Computed values

We ran PBEsol on Li5AgSe4 (C2/m) and found that its ΔE_f is -0.8 eV per atom.
When Ag3AuZn (#1) is calculated with r2SCAN, the ΔE_f is -0.1 eV per atom.
When CdPtF6 (P-31c) is calculated with SevenNet-0 (machine-learned potential), the ΔE_f is -1.6 eV per atom.
When PbPt6Cr (#123) is calculated with PBEsol, the ΔE_f is -0.1 eV per atom.
When CdCu4Sc (#216) is calculated with r2SCAN, the ΔE_f is -0.2 eV per atom.
We ran r2SCAN on NiPtCoRu3 (#99) (remark: doubtful: it includes the strain energy of another functional's geometry) and found that its ΔE_f is 0.2 eV per atom.
When InGeSb (#8) is calculated with HSE06 (remark: doubtful: it includes the strain energy of another functional's geometry), the ΔE_f is 0.1 eV per atom.
We ran PBEsol on BeRb4AsP (#160) and found that its ΔE_f is -0.3 eV per atom.
We ran PET-OMAD-S+D3(BJ) (machine-learned potential) on P2S7 (P-1) and found that its ΔE_f is -0.3 eV per atom.
We ran mBEEF on ordered In0.5Al0.5Sb (#186) (remark: doubtful: it includes the strain energy of another functional's geometry) and found that its ΔE_f is 0.0 eV per atom.
We ran r2SCAN on vacancy-ordered double perovskite ZrCs2I6 and found that its ΔE_f is -1.6 eV per atom.
When VMo3Te8 (#44) is calculated with r²SCAN+rVV10, the ΔE_f is -0.3 eV per atom.